{"formula": "orthorhombic Sc6Ni5Rh", "sg": "#65", "xc": "r²SCAN", "bulk modulus [GPa]": 121}
{"formula": "Ba6In2N", "sg": "Fm-3m", "xc": "r²SCAN", "states at the Fermi level [per eV per atom]": 0.65}
{"formula": "monoclinic NaYP4O12", "sg": "#14", "xc": "r²SCAN", "energy above hull [meV/atom]": 0.0, "cohesive energy [eV/atom]": 5.59, "density [g/cm³]": 3.14}
{"formula": "Ni8Ga2P", "sg": "Immm", "xc": "r²SCAN", "nearest neighbours (Ni–P) [Å]": 2.13, "nearest neighbours (Ni–Ga) [Å]": 2.42, "nearest neighbours (Ni–Ni) [Å]": 2.45}
{"formula": "orthorhombic Rh2IrGa4", "sg": "#65", "xc": "r²SCAN", "plasma frequency [eV]": 4.97, "rms Fermi velocity [×10⁵ m/s]": 6.14, "resistivity times mean free path [×10⁻¹⁶ Ω m²]": 13.1, "lowest plasma frequency [eV]": 3.52, "highest plasma frequency [eV]": 5.90, "resistivity times mean free path along best axis [×10⁻¹⁶ Ω m²]": 9.02}
{"formula": "monoclinic Sc6Si2SeS3", "sg": "#12", "xc": "r²SCAN", "absorption of a small sphere in water (400 to 700 nm) [μm²/μm³]": 20, "absorption of a small sphere in water (700 to 1350 nm) [μm²/μm³]": 9.6}
{"formula": "Cs2Rb5O2Cl3", "sg": "I4/mmm", "xc": "r²SCAN+rVV10", "mean Bader charge (Cs) [e]": 0.80, "mean Bader charge (Rb) [e]": 0.80, "mean Bader charge (O) [e]": -1.50, "mean Bader charge (Cl) [e]": -0.87}
{"formula": "tetragonal Hf2WNi", "sg": "#123", "xc": "r²SCAN", "mean Bader basin volume (Hf) [Å³]": 14.2, "mean Bader basin volume (W) [Å³]": 22.1, "mean Bader basin volume (Ni) [Å³]": 17.9}
{"formula": "monoclinic La3Ag2Sn4", "sg": "#12", "xc": "r²SCAN", "mean interband ε2 from 800 to 2500 nm": 23}
{"formula": "triclinic Ra3Ge2B6O16", "sg": "#2", "xc": "r²SCAN", "field gradient Vzz (Ge) [×10²¹ V/m²]": -3.58, "field gradient's asymmetry (Ge)": 0.47, "quadrupole coupling size (Ge) [MHz]": 17.0, "highest NQR line (Ge) [MHz]": 2.78}
{"formula": "monoclinic Pd4Cu2B", "sg": "#12", "xc": "r²SCAN", "interband ε2 (0.5 eV)": 74, "interband ε2 (0.75 eV)": 32, "interband ε2 (1 eV)": 23, "interband ε2 (1.25 eV)": 22, "interband ε2 (1.5 eV)": 20, "interband ε2 (2 eV)": 14}
{"formula": "rhombohedral RbLaCo2Cl8", "sg": "#148", "xc": "r²SCAN+U+rVV10", "volume [Å³/atom]": 27.5}
{"formula": "CaAuInGa", "sg": "Cmc21", "xc": "r²SCAN", "plasma frequency [eV]": 4.43, "rms Fermi velocity [×10⁵ m/s]": 7.85, "resistivity times mean free path [×10⁻¹⁶ Ω m²]": 21.1, "lowest plasma frequency [eV]": 3.70, "highest plasma frequency [eV]": 5.13, "resistivity times mean free path along best axis [×10⁻¹⁶ Ω m²]": 15.7}
{"formula": "monoclinic Rb2SnW3O12", "sg": "#5", "xc": "r²SCAN + spin-orbit coupling", "r2SCAN gap with the coupling [eV]": 3.33}
{"formula": "tetragonal SrYZn2", "sg": "#123", "xc": "r²SCAN", "nearest neighbours (Sr–Zn) [Å]": 3.20, "nearest neighbours (Y–Zn) [Å]": 3.20}
{"formula": "triclinic cupric tungstate", "sg": "#2", "xc": "r²SCAN shifted to the HSE06 gap", "refractive index at 589 nm (at 30° from a)": 2.02, "refractive index at 589 nm (at 36° from c)": 2.20, "refractive index at 589 nm (at 23° from b)": 2.39}
{"formula": "tetragonal Y2Zn4GaAl3", "sg": "#115", "xc": "r²SCAN", "formation energy [eV/atom]": -0.43}
{"formula": "hexagonal Y3Mg3IrPtCu", "sg": "#174", "xc": "r²SCAN", "mean Bader charge (Y) [e]": 1.60, "mean Bader charge (Mg) [e]": 1.36, "mean Bader charge (Ir) [e]": -3.14, "mean Bader charge (Pt) [e]": -2.75, "mean Bader charge (Cu) [e]": -3.01}
{"formula": "triclinic manganic fluoride", "sg": "#2", "xc": "r²SCAN+U", "bulk over shear modulus": 1.27, "longitudinal sound speed [km/s]": 3.84, "transverse sound speed [km/s]": 2.38, "mean sound speed [km/s]": 2.62, "Debye temperature [K]": 332, "minimum lattice thermal conductivity [W/(m K)]": 0.87}
{"formula": "orthorhombic MgAu11", "sg": "#65", "xc": "r²SCAN", "states at the Fermi level per eV per atom of its element (Au 5d)": 0.086}
{"formula": "rhombohedral SrSc2MgAu4", "sg": "#166", "xc": "r²SCAN", "bulk modulus [GPa]": 59}
{"formula": "tetragonal La2IrPt3Sn4", "sg": "#115", "xc": "r²SCAN", "field gradient Vzz (La) [×10²¹ V/m²]": 3.53, "field gradient's asymmetry (La)": 0.45, "quadrupole coupling size (La) [MHz]": 17.6, "highest NQR line (La) [MHz]": 3.68}
{"formula": "YMg4Pd2", "sg": "P42/mnm", "xc": "r²SCAN", "field gradient Vzz (Pd) [×10²¹ V/m²]": 5.35, "field gradient's asymmetry (Pd)": 0.46, "quadrupole coupling size (Pd) [MHz]": 85.3, "highest NQR line (Pd) [MHz]": 24.6}
{"formula": "rhombohedral Ga2TaNb2S6", "sg": "#155", "xc": "r²SCAN+rVV10", "states at the Fermi level per eV per atom of its element (Ga 4s)": 0.027, "states at the Fermi level per eV per atom of its element (Ga 4p)": 0.049, "states at the Fermi level per eV per atom of its element (Ta 5d)": 0.57, "states at the Fermi level per eV per atom of its element (Nb 4d)": 0.74, "states at the Fermi level per eV per atom of its element (S 3p)": 0.069}
{"formula": "rhombohedral LiNi2AtO6", "sg": "#146", "xc": "HSE06", "calculated least direct gap [eV]": 1.74, "calculated band gap with spin-orbit coupling [eV]": 1.69}
{"formula": "InMoO4", "sg": "P21/c", "xc": "r²SCAN+U", "mean electron effective mass [m_e]": 2.00}
{"formula": "CrPd2Si3", "sg": "Pmc21", "xc": "r²SCAN", "net magnetic moment [μB/atom]": 0.00}
{"formula": "orthorhombic Ba7In3N2", "sg": "#65", "xc": "r²SCAN", "electrons per atom (filled shells, N 2p)": 4.7, "band centre from the Fermi level (filled shells, N 2p) [eV]": -1.47}
{"formula": "monoclinic Bi4MnS7", "sg": "#12", "xc": "r²SCAN+rVV10", "field gradient Vzz (Mn) [×10²¹ V/m²]": -5.65, "field gradient's asymmetry (Mn)": 0.15, "quadrupole coupling size (Mn) [MHz]": 45.1, "highest NQR line (Mn) [MHz]": 13.5}
{"formula": "tetragonal La2RuAgC", "sg": "#123", "xc": "r²SCAN", "nearest neighbours (Ru–C) [Å]": 1.95, "nearest neighbours (La–C) [Å]": 2.68, "nearest neighbours (La–Ag) [Å]": 3.31}
{"formula": "orthorhombic Ba2Sm2Fe4O11", "sg": "#65", "xc": "r²SCAN+U shifted to the HSE06 gap", "refractive index at long wavelengths": 2.20, "electronic permittivity": 4.83, "refractive index at 589 nm": 2.28, "birefringence at long wavelengths": 0.026, "birefringence at 589 nm": 0.029, "Abbe number": 18}
{"formula": "Y3Ir2In4", "sg": "P-6", "xc": "r²SCAN", "resistivity times mean free path along worst axis [×10⁻¹⁶ Ω m²]": 38.6}